Computed values

In5Al3Sb8 (R3m) by HSEsol+SOC → volume 31.9 A^3/atom
tetragonal Al1 Ba1 Ga1 Te4 (P-42m) by DFT-HSE06 → volume 35.7 A^3/atom
tetragonal Li1 N1 S1 Sr2 (P4/mmm) by r²SCAN-L → volume 20.6 A^3/atom
double perovskite Sr2AlTaO6 (Fm-3m), +1% biaxial strain in the (110) plane by DFT-r2SCAN → volume 12.0 A^3/atom